DFT results

Crystal; Space group; Case; lab value; Method; Remark; Calculated E_gap [eV]
C₉H₉NO₂; P1̄; (001)-plane biaxial strain: +2.4%; -; DD-RSH-CAM; -; 5.79
Co4 Fe1 Sn1; C2/m; -; -; r²SCAN; -; 0.00
Bi2 O2 Se3 Sr2; C2/m; (001)-plane biaxial strain: +3%; -; HSE; -; 1.68
Cd2 Mg1 Te4 Zn1; Pmm2; -; -; HSE; -; 2.01
Cd1 Se5 Sn4; I4/m; (001)-plane biaxial strain: -1.5%; -; rMS-RPBEl; doubtful: the gap is so narrow that the bands may be crossed or inverted; 0.13
Mo2 S2 Se1 Te1; -; 2D sheet, in-plane strain: +0.8%, biaxial; -; GGA-PBEsol; -; 1.37
Au2 Mg3 Ru1; P4/mmm; -; -; GGA-PBEsol; -; 0.00
F1 Ge1 I3; Pnma; at 4.5 gigapascals; -; DFT-LDA; -; 1.60
Al1 Ir4 Nb1; F4̄3m; -; -; HSE; -; 0.00
14H-SiC; -; -; SiC (6H, P63mc): band gap = 3.03 eV; HSE; -; 2.70
L12 ZrIr₃; -; -; -; OFR2; -; 0.00
Al5 As2 Ga1 P4; Cm; -; -; GGA-PBEsol; -; 1.47